Simulation summary

Calculations on a free-standing (100) film of 8 cation layers cut from rock salt (Fm-3m) MgO (2×2 cell, with 2 NH3 taken up on each face per 35 Å² cell) with PBEsol on r2SCAN+rVV10 geometries (remark: not checked against measurements; sensitive to the arrangement of H) yield a magnitude of the difference between its faces' vacuum levels of 0.00 eV.

Calculations on a slab model of the monoclinic Hf0.5Zr0.5O2 (010) surface (P21/c, free-standing, 6 cation layers) (alternating Hf and Zr planes, 2 HCl adsorbed per 27 Å² cell on each surface) with PBEsol on r2SCAN+rVV10 geometries (remark: not checked against measurements; sensitive to the arrangement of H) yield a magnitude of the difference between its faces' vacuum levels of 0.00 eV.

Calculations on a freestanding (100)-oriented tetragonal HfO2 (P42/nmc) thin film with a thickness of 8 cation layers (indices for (a, b, c) = (3.6, 3.6, 5.2) Å, 3 NH3(ads) per 37 Å² on each side) with PBEsol on r2SCAN+rVV10 geometries (remark: not checked against measurements; some molecules are loosely bound and turn easily; sensitive to the arrangement of H) yield a magnitude of the difference between its faces' vacuum levels of 0.05 eV.

With r2SCAN on r2SCAN+rVV10 geometries, we obtain for a freestanding (100)-oriented ZrO2 thin film 6 cation layers thick, cut from the ferroelectric orthorhombic Pca2_1 phase (c as the polar axis, uptake of 4 H2O per surface in a 26 Å² cell) (remark: not checked against measurements; some molecules are loosely bound and turn easily; sensitive to the arrangement of H) a magnitude of the difference between its faces' vacuum levels of 1.56 eV.

Calculations on a substrate-free ultrathin film of anatase-type TiO2 (parent space group I41/amd, (100) orientation, 8 cation layers) (2×1 surface unit cell, area 72 Å², H2O adsorbed on both sides, 4 on each) with LDA on r2SCAN+rVV10 geometries (remark: not checked against measurements; sensitive to the arrangement of H) yield a magnitude of the difference between its faces' vacuum levels of 0.01 eV.

With r2SCAN+rVV10, we obtain for an unsupported monoclinic θ-Al2O3(001) film (C2/m, 6 cation layers) (11.8 × 2.9 × 5.6 Å cell setting, 2×1 lateral supercell, uptake of 2 HF per 34 Å² of each surface) (remark: not checked against measurements; sensitive to the arrangement of H) a magnitude of the difference between its faces' vacuum levels of 0.00 eV and a change in ionisation energy from the bare film (from the bulk band edge, mean of both faces) of 0.07 eV.

Calculations on a free-standing (0001) film of 4 cation layers cut from hexagonal (P-3m1) La2O3 (3.9 × 3.9 × 6.1 Å cell setting, 2×2 lateral supercell, uptake of 5 H2O per 53 Å² of each surface) with PBEsol on r2SCAN+rVV10 geometries (remark: not checked against measurements; the film left that phase as it relaxed, and what it became depends on the search; the phase may yet survive in DFT; sensitive to the arrangement of H) yield a magnitude of the difference between its faces' vacuum levels of 0.01 eV.

With r2SCAN on r2SCAN+rVV10 geometries, we obtain for an unsupported (-201) thin film of β-phase (C2/m) Ga2O3 with a thickness of 6 cation layers (12.2 × 3.0 × 5.8 Å cell setting, 2×1 lateral supercell, uptake of 4 H2O per 45 Å² of each surface) (remark: not checked against measurements; some molecules are loosely bound and turn easily; sensitive to the arrangement of H) a magnitude of the difference between its faces' vacuum levels of 0.01 eV.